First-principles data

* vitreous In2O3, reaction In-O + H2 → In-H + H-O of one molecule with one In-O bond, at one 2.23 Å bond picked as typical, with the attacked In bonded to 6 O, and the leaving O to 4 In at angles of 101°, 103° and 114° to the bond: r2SCAN+rVV10 (remark: a learned potential made the glass; reducing the cations instead may be far more favourable; rough, as the saddle's unstable mode wasn't resolved) ZPE correction to the barrier measured from the separated reactants (free gas and empty glass) 0.20 eV